DFT results

rev-vdW-DF2//r²SCAN+rVV10 run on otherwise clean mixed-dimer InP(001)-(2×4) surface, reaction H2(g) + CH3* → H* + CH4(g) (exchange with a surface group; the molecule's H atom bonds to the surface group's C atom, and the rest of the molecule stays on the surface) at a surface In atom, co-adsorbed H on an adjacent P, slab supercell with 2.77 nm² surface area per side (remark: not checked against measurements) finished: activation barrier (from the adsorbed state) = 1.82 eV, transition-state energy (relative to the separated reactants) = 1.77 eV, reverse barrier (from the adsorbed products) = 2.28 eV
rev-vdW-DF2 run on α-cristobalite SiO2(101) slab bearing 4.9 NH2 per square nanometer of surface, band of the antisymmetric C-H stretch of CH3 bonded to N (the higher in wavenumber of 2 such; 2 modes per cell) at the reacting site after the step N-H* + Hf(NEtMe)4 → N-Hf(NEtMe)3* + HNEtMe, cell area 1.6 nm² (remark: not checked against measurements; one of several forms of this termination; the product may have lower forms) finished: infrared intensity (per cell, field normal to the surface) = 7.5 km/mol
optB88-vdW//rev-vdW-DF2 run on Ru(CH2CHCHCH2)(PhEt) adsorbed on Ru(0001) precovered with 7.5 H per nm², 1.59 nm² cell, PhEt: ethylbenzene (remark: the same calculation in rev-vdW-DF2 missed its lab check on clean surfaces) finished: adsorption energy (negative if bound) = -3.04 eV, change in adsorption energy from the clean surface (positive if weaker) = 0.22 eV
r²SCAN ΔSCF on r²SCAN+rVV10 geometries run on NH2/NH-terminated β-Si3N4(0001) with 6.0 NH2 nm⁻² and 6.0 NH nm⁻², surface N atom (bonded to 2 H and Si, and to Si of the adsorbate; donating an H bond to N; level with the adsorbate-free surface's top heavy atom) beside intact adsorbed SiCl4, surface concentration Γ = 0.67 nm⁻² (remark: its lab check passed, but had no case like this) finished: core-level N 1s binding energy (from the vacuum level of the adsorbate-free surface, calibrated to one measured line) = 403.41 eV, core-level N 1s binding-energy shift (relative to the substrate's own line) = 2.99 eV, initial-state part of the N 1s shift (relative to the substrate's own line) = 2.52 eV, final-state (screening) part of the N 1s shift (relative to the substrate's own line) = 0.47 eV
LAK on r²SCAN geometries run on amorphous InGaZnO4 generated with a cooling rate of 3 K/ps, O atom (of a hydroxyl; neighbours Zn at 1.97 Å (which has 4 O), Zn at 1.99 Å (5 O); H at 0.972 Å; 0.97 Å from the defect) at interstitial H (charge +1; as a hydroxyl; nearest metals Zn at 2.4 Å, Zn at 2.5 Å, In at 2.7 Å, Ga at 2.7 Å and Zn at 2.8 Å) (remark: such values missed their lab check; a learned potential made the glass; includes a lasting rearrangement of the glass; the sign means little, as η is near 1) finished: quadrupole coupling C_Q of ¹⁷O = -6.52 MHz, field-gradient asymmetry η = 0.89
scalar-relativistic r²SCAN run on single gas-phase pair of neutral Ni and Ga atoms, lowest of the calculated electronic states finished: highest occupied orbital energy (0.25 Å apart) = -5.01 eV, highest occupied orbital energy (0.3 Å apart) = -5.31 eV, highest occupied orbital energy (0.35 Å apart) = -2.32 eV, highest occupied orbital energy (0.4 Å apart) = -2.89 eV, highest occupied orbital energy (0.45 Å apart) = -2.62 eV, highest occupied orbital energy (0.5 Å apart) = -2.37 eV
r²SCAN+rVV10 run on rock-salt Al0.75Sc0.25N with 18.8% of the cations replaced by Mg and 6.25% of the N atoms removed for charge neutrality, relaxed lattice parameters and positions (zero stress), one Al27Sc12Mg9N45 SQS, no configurational averaging finished: mean Bader charge of Al = 2.51 e, mean Bader charge of Sc = 1.88 e, mean Bader charge of Mg = 1.69 e, mean Bader charge of N = -2.35 e
rev-vdW-DF2 on r²SCAN+rVV10 geometries run on Co adatom on a free-standing InSe monolayer containing a single top-layer Se vacancy (remark: not checked against measurements) finished: barrier to pass through the sheet from its deepest site = 2.01 eV
scalar-relativistic r²SCAN run on single gas-phase pair of neutral Si and Ge atoms, lowest unrestricted SCF solution located finished: net number of unpaired spins (0.5 Å apart) = 0.00, net number of unpaired spins (0.6 Å apart) = 0.00, net number of unpaired spins (0.7 Å apart) = 0.00, net number of unpaired spins (0.8 Å apart) = 0.00, net number of unpaired spins (0.9 Å apart) = 0.00, net number of unpaired spins (1 Å apart) = 0.00
HSE06 run on rutile (titanium(IV) oxide), Cu_Ti defect, charge -2, spin 1/2, about C2h symmetry, nucleus: O with 2 Ti at 1.85 to 1.94 Å and 1 Cu at 1.97 Å, 1.97 Å from the atom with the most spin, mean of 2 alike finished: isotropic ¹⁷O hyperfine coupling a = -41.3 MHz, axial ¹⁷O hyperfine coupling b (A∥ = a + 2b) = -10.9 MHz, quadrupole coupling eQVzz/h of ¹⁷O = 2.30 MHz, field-gradient asymmetry η = 0.89, net spin on the atom (in its Voronoi cell) = 0.062 electrons, net s spin on the atom (in its PAW sphere) = 0.005 electrons
r2SCAN run on aluminum at the Σ7 (321)[-111] symmetric tilt grain boundary in fcc copper, solute coverage of one atom per 0.96 nm² (remark: only its sign was checked against measurements) finished: Rice-Wang change in the work of separation per solute atom (negative if embrittling) (solute at its most stable site on either fracture surface) = 0.00 eV, change in the work of separation per area (solute at its most stable site on either fracture surface) = 0.00 J/m²
CCSD(T)//ωB97X-D3(BJ) run on gaseous VO(OMe)2, name: dimethoxooxovanadium (remark: not checked against measurements) finished: adiabatic electron affinity = 0.97 eV
CCSD(T)//ωB97X-D3(BJ) run on dissociative (e,2e) ionization of gas-phase Lu(OH)3 to OH⁺ and neutral Lu(OH)2 (remark: not checked against measurements) finished: thermochemical threshold energy at 0 K = 18.09 eV
HSE06 on r²SCAN+rVV10 geometries run on free-standing (100) slab of monoclinic (P21/c) HfO2 with 6 cation layers, H2O coverage of 4 per 27 Å² on each side (remark: not checked against measurements; some molecules are loosely bound and turn easily; sensitive to the arrangement of H; the k-mesh can miss a band edge) finished: ionisation energy (mean of both faces) = 8.50 eV, electron affinity (mean of both faces) = 2.71 eV, calculated band gap (counting any surface states) = 5.79 eV
r²SCAN+rVV10 run on polar orthorhombic (Pca21) HfO2 with Gd on 12.5% of the cation sites and compensating vacancies on 3.12% of the O sites, (111) thin film under +2% epitaxial strain, equal biaxial, one Hf28Gd4O62 SQS supercell, single-domain, Cartesian 1 along the longest lattice vector of the polar cell, 3 along +P with fluorite as the zero of polarization (remark: not checked against measurements) finished: piezoelectric constant e31 = -1.25 C/m², piezoelectric constant e32 = -1.60 C/m², piezoelectric constant e15 = -0.12 C/m², piezoelectric constant e24 = 1.09 C/m²
BEEF-vdW on rescaled rev-vdW-DF2 geometries run on Ta(110) with one Ta atom 4.6 Å below the surface replaced by Sb (remark: the same calculation in rev-vdW-DF2 missed its lab check on pure metals) finished: substitution energy (Sb taken from gaseous SbH3 minus 3/2 H2, Ta returned to solid Ta) = -1.47 eV
r²SCAN+rVV10 run on CH2-bridged OSG (SiCOH) with CH2 at 25% of the bridging sites (modeled as Si32C16O48H32), reaction Si-C + HF → Si-F + H-C of one molecule with one Si-C bond, one bond selected for low E_product, r = 1.87 Å, θ(Si–C–X) = 107°/111°/116°, nearest neighbors of attacked Si: 2 O and 2 C, of leaving C: 2 H and 2 Si (remark: the glass is a bond-switching model) finished: calculated gap of the cell at Γ (before the molecule comes) = 5.43 eV, calculated gap of the cell at Γ (with the molecule beside it, before it reacts) = 5.52 eV, calculated gap of the cell at Γ (at the transition state) = 5.54 eV, calculated gap of the cell at Γ (in the product) = 5.65 eV
ωB97M-V/SMD//B3LYP-D4 run on second transition state in the aqueous oxidation of the Ge-H bond of Ge(SiH3)2F-H (a cluster model of SiGe) by HO2⁻, 3 further explicit waters, etchant at 1 mol/L, multistep oxidation; at this point: Ge-O forms, H-O forms, Ge-H breaks, O-O breaks and H transfer (remark: probably too high, as this functional overestimates saddles with a long O-O bond) finished: Ge-H Wiberg bond order (bond to the leaving group) = 0.57, intrinsic atomic orbital charge on the central Ge = 0.67 e, intrinsic atomic orbital charge on the leaving H = -0.01 e
PBEsol on HSE06 geometries run on SiO2 layer on the (001) surface of silicon, O vacancy (charge 0; 5.3 Å into the amorphous SiO2 from the interface; nearest its centre are Si at 1.4 Å, Si at 1.4 Å and O at 2.1 Å) in a stack (remark: atoms' shifts narrowly missed their lab check; one small model of the interface) finished: initial-state Si 2p binding-energy shift caused by the defect (mean over 2 atoms 3.3 Å from the defect's centre) = 0.00 eV, initial-state O 1s binding-energy shift caused by the defect (one atom 3.3 Å from the defect's centre) = 0.02 eV, initial-state Si 2p binding-energy shift caused by the defect (one atom 3.4 Å from the defect's centre) = 0.10 eV, initial-state O 1s binding-energy shift caused by the defect (one atom 3.6 Å from the defect's centre) = 0.01 eV, initial-state Si 2p binding-energy shift caused by the defect (one atom 3.9 Å from the defect's centre, the lower in value of 2 sorts there) = -0.03 eV, initial-state Si 2p binding-energy shift caused by the defect (one atom 3.9 Å from the defect's centre, the higher in value of 2 sorts there) = 0.03 eV
ωB97M(2)//PBE0-D3(BJ) run on gas-phase reaction SeMe2 → SeMe + Me finished: bond dissociation enthalpy at 298 K = 266.2 kJ/mol
ωB97M-V//ωB97X-D3(BJ) run on gas-phase reaction between SiH3N(CH3)2 and CH3 yielding SiH2N(CH3)2 and CH4 by abstraction finished: reaction enthalpy at 298 K = -63.9 kJ/mol, Gibbs energy of reaction at 100 °C and 1 bar = -60.7 kJ/mol, Gibbs energy of reaction at 200 °C and 1 bar = -59.7 kJ/mol, Gibbs energy of reaction at 300 °C and 1 bar = -58.5 kJ/mol, Gibbs energy of reaction at 400 °C and 1 bar = -57.2 kJ/mol
r²SCAN-D4//ωB97X-D3(BJ) run on gas-phase dissociative electron attachment e⁻ + TiMeCl3 → TiCl3⁻ + CH3 (remark: not checked against measurements) finished: thermochemical threshold energy at 0 K = 0.46 eV
a mean-field microkinetic model on r²SCAN+rVV10//rev-vdW-DF2 (worse than guessing on published processes) run on thermal atomic layer deposition of Co on Co(0001) from CoCl2 and H2, with CoCl2 dosed first, doses: 10 Pa for 2 s then 100 Pa for 10 s, with 5 s purges (remark: this model missed its lab check; growth may be false or begin too cold, as the functionals may put it too far downhill) finished: lowest temperature of the ALD window (scanned from 50 to 400 °C) = 375 °C, highest temperature of the ALD window (scanned from 50 to 400 °C) = 400 °C
HISS + one-dimensional multiphonon theory with HSE06 coupling run on α-gallium mononitride, Ir_Ga defect, total magnetic moment 2 μB for q = 0 and 3 μB for q = -1 (remark: such values missed their lab check badly, and real capture can be far faster) finished: direct multiphonon capture cross-section at 300 K (electron capture at charge 0) = 2.7e-16 cm²
scalar-relativistic r²SCAN run on single gas-phase pair of neutral Fe and Ge atoms, lowest unrestricted SCF solution located finished: expectation value of S² (0.25 Å apart) = 2.02, expectation value of S² (0.3 Å apart) = 2.00, expectation value of S² (0.35 Å apart) = 0.00, expectation value of S² (0.4 Å apart) = 0.00, expectation value of S² (0.45 Å apart) = 0.00, expectation value of S² (0.5 Å apart) = 0.00
RPBE on rescaled r²SCAN geometries run on cobalt monosilicide (CoSi) [P2_13, no. 198], freestanding (100) thin film (t = 0.66 nm), film of 12 atomic layers, two mixed Co/Si surfaces cut 0.87 Å above the underlying Co/Si layer, top surface covered with an ordered oxygen adlayer of 5.2 atoms nm⁻² finished: largest atomic magnetic moment = 0.70 μB, lowest atomic magnetic moment (negative if opposed to the largest) = -0.02 μB, net sum of the atomic magnetic moments (per 13-atom cell) = 2.03 μB
r²SCAN+rVV10 run on a (110) superlattice of rutile TiO2 and GeO2, 1 and 1 cation planes in turn, stress-free, space group Pmmm, the ideal rutile cell's axes a ≤ b (remark: this method missed its lab check; functionals disagree on whether it's polar; undoped rutile TiO2 comes out much too soft) finished: soft-mode frequency along a = 101 cm-1, soft-mode frequency along b = 101 cm-1, soft-mode frequency along c = 49 cm-1, soft-mode share of the ionic permittivity along a = 0.16, soft-mode share of the ionic permittivity along b = 0.16, soft-mode share of the ionic permittivity along c = 0.87
r²SCAN+rVV10+SOC run on Sn_Hf in free-standing monolayer 1T-HfS2 (remark: such values missed their lab check) finished: transition level above valence band (+2/0) = -0.78 eV, transition level below conduction band (+2/0) = 2.34 eV, transition level relative to the vacuum level (+2/0) = -7.42 eV, transition level above valence band (0/-1) = 1.42 eV, transition level below conduction band (0/-1) = 0.14 eV, transition level relative to the vacuum level (0/-1) = -5.22 eV
ωB97M-V//ωB97X-D3(BJ) run on gas-phase ion-pair formation e⁻ + MoCl4(OtBu) → MoCl4⁻ + OtBu⁺ (rearranged) + e⁻ (remark: not checked against measurements) finished: thermochemical threshold energy at 0 K = 5.32 eV
harmonic transition-state theory on RPBE//rev-vdW-DF2 run on reaction cyclo[CH(Si)CHCHCHCH]* → (Cp)* + Si* on Si-terminated NbSi2(10-12) (remark: the barrier may be too low, as DFT didn't follow the whole path) finished: log10 of the forward rate constant in s⁻¹ (200 °C) = 2.4, log10 of the forward rate constant in s⁻¹ (300 °C) = 4.5, log10 of the forward rate constant in s⁻¹ (400 °C) = 5.9, log10 of the backward rate constant in s⁻¹ (300 °C, per site at unit coverages) = 4.5
r²SCAN + transition-state theory with r²SCAN vibrations run on Al3Cu2 [P-3m1, no. 164], Cu–Al vacancy pair (remark: this method missed its lab check on diffusion in compounds; its lowest form is 2 × Cu vacancy plus Cu on Al's site; a lower path may exist) finished: log10 of the defect's own diffusion coefficient in cm²/s at 300 °C (in the basal plane) = -10.8
CCSD(T) with measured sublimation enthalpies and rev-vdW-DF2's formation energy of the solid run on reaction Ti(N(CH3)2)4(g) + 7/2 [AlH(CH3)2]2(g) → TiAl2(s) + 4 Al(N(CH3)2)(CH3)2(g) + AlH2(CH3)(g) + 5 CH4(g) finished: reaction enthalpy at 298 K = -1.19 eV